Simulation summary

At the PET-OMAD-S (machine-learned potential) level, Na₂HgSnSSe₃ (space group Cm) shows a formation energy of -0.60 eV per atom. At the BEEF-vdW level, MgZnPt₆ (space group Fm-3m) (-1.6% biaxial strain in the (111) plane) shows a density of states within about 0.2 eV of the Fermi level of 0.950 states/eV per atom, an energy relative to the unstrained cell of 8.545 meV/atom and a mean in-plane stress, positive in tension of -5.757 GPa. According to DFT (PBEsol), YCo₂NiGa₄ (space group R-3m) (remark: without LO-TO splitting) has a highest zone-center phonon frequency of 253 cm⁻¹. According to r2SCAN meta-GGA, Pb3CdS2Se2 (space group R3m) (-0.75% biaxial strain in the (11-20) plane) has a hole mass (harmonic mean over directions) of 0.301 m_e, an energy relative to the unstrained cell of 0.863 meV/atom and a mean in-plane stress, positive in tension of -0.649 GPa. According to DFT (PBEsol), Li₅CuO₂Te (space group P4/mmm) has a volume of 14.3 Å³ per atom. At the DFT-LDA level, WCuAl (space group Imma) shows a volume of 12.9 Å³ per atom. According to DFT (PBEsol), Cd₄LaZn (space group Pmma) has a formation energy of -0.24 eV per atom. At the HSE06 hybrid DFT level, TaSn2S6 (space group R-3) shows a computed band gap of 0.00 eV.